First-principles data

r2SCAN+rVV10 run on CrZrSe₃F (No. 164) finished: volumetric mass density = 5.15 g/cm^3, decomposition energy (negative if stable) = 109 meV atom⁻¹, E_coh per atom = 4.80 eV atom⁻¹
DD-r2SCANH run on cristobalite-type PON (No. 24) finished: offset of the lowest direct gap above the band gap computed with DD-r²SCANH = 0.53 eV
r2SCAN run on LaScC₂ (No. 12) finished: enthalpy of formation = -0.42 eV atom⁻¹
r2SCAN+rVV10 run on Cu₂HfRuS₅ (No. 62) finished: volume per atom = 17.6 Å³ per atom
r2SCAN run on FeCoGe2 (R3m) finished: volumetric mass density = 7.07 g/cm^3, decomposition energy (negative if stable) = 94 meV atom⁻¹, E_coh per atom = 4.31 eV atom⁻¹, electronic density of states at the Fermi level N(E_F) = 0.28 per eV per atom
r2SCAN+U run on TiW₂O₆ (No. 60) finished: volume per atom = 11.2 Å³ per atom
r2SCAN run on Al₃BO₆ (No. 62) finished: enthalpy of formation = -3.13 eV atom⁻¹
r2SCAN+U run on Ge₃MoO₆ (No. 206) finished: enthalpy of formation = -1.62 eV atom⁻¹
r2SCAN+U run on ZrTiVO₆ (No. 40) finished: volumetric mass density = 4.78 g/cm^3, decomposition energy (negative if stable) = 89 meV atom⁻¹
HSE06 run on Rb₄Ge₃SiTe₆ (No. 4) finished: calculated direct gap E_g^dir = 2.09 eV, calculated energy gap including spin-orbit interaction = 1.99 eV
r2SCAN run on CoAuS₂ (No. 166) finished: magnetic moment per atom = 0.00 μB per atom
r2SCAN run on AuGeNbO5 (P3) finished: volume per atom = 12.0 Å³ per atom
r2SCAN run on BaPd5Bi3 (Cmcm), (041) surface finished: surface energy per unit area = 0.73 J m-2
r2SCAN+rVV10 run on HgBeSe₂ (No. 92) finished: volume per atom = 22.9 Å³ per atom
r2SCAN+U run on Cu3VO5 (P2/c) (remark: the magnetic order is undecided) finished: magnetic polarization J = 0.00 T, FM stabilisation energy against the most favourable competing order = -1 meV per magnetic atom
r2SCAN+rVV10 run on CaRhAs (No. 198) finished: enthalpy of formation = -0.93 eV atom⁻¹